Q: What does r²SCAN+rVV10 give for the reaction Si-H + NH3 → Si-NH2 + H2 of one molecule with one Si-H bond in hydrogenated a-Si containing 10 atomic percent hydrogen (represented by H12Si108) (d(Si–H) = 1.5 Å, site selected for a low-lying TS, Si attacked (Si–H 1.50 Å, Si–Si 2.35, 2.36, 2.38 Å), H leaving (bonded to 1 Si)) (remark: this method missed its lab check on reaction energies; a learned potential made the glass; some cells of the glass have a lower form)?
A: The Gibbs free energy of reaction at 25 °C with the byproduct released to the gas phase and each gas at 1 bar is -0.44 eV, the Gibbs free energy of reaction at 400 °C with the byproduct released to the gas phase and each gas at 1 bar is -0.35 eV and the Gibbs free energy of reaction at 900 °C with the byproduct released to the gas phase and each gas at 1 bar is -0.28 eV.

Task: estimate the r²SCAN+rVV10 result for the reaction Si-O + H2 → Si-H + H-O of one molecule with one Si-O bond in densified form of amorphous SiO2 (one site chosen for a low-lying TS, d(Si–O) = 1.65 Å, ∠Si–O–Si = 123°, 4 O on the attacked Si, 2 Si on the leaving O) (remark: this method missed its lab check on reaction energies; the glass is a bond-switching model).
Answer: change in Gibbs free energy on reaction at 1 bar per gaseous species and 25 °C 0.83 eV, change in Gibbs free energy on reaction at 1 bar per gaseous species and 400 °C 1.28 eV and change in Gibbs free energy on reaction at 1 bar per gaseous species and 900 °C 1.89 eV

Q: What does r²SCAN+rVV10 give for the reaction Si-H + H2S → Si-SH + H2 of one molecule with one Si-H bond in hydrogenated amorphous SiC with 42 atomic percent hydrogen (simulated as Si40C44H60) (for one typical Si–H bond of length 1.51 Å, with Si bound to 1 H and 3 C and the departing H bound to 1 Si) (remark: this method missed its lab check on reaction energies; the glass is a bond-switching model)?
A: The Gibbs free energy of reaction at 25 °C with the byproduct released to the gas phase and each gas at 1 bar is 0.65 eV, the Gibbs free energy of reaction at 400 °C with the byproduct released to the gas phase and each gas at 1 bar is 0.81 eV and the Gibbs free energy of reaction at 900 °C with the byproduct released to the gas phase and each gas at 1 bar is 0.97 eV.